Q: What does r2SCAN+rVV10 give for YbCuC in C2/m?
A: The magnetic moment is 0.00 μB per atom.

Q: What does r2SCAN+D4 give for lanthanum sulfide iodide in P4/nmm?
A: The magnetic moment is 0.00 μB per atom.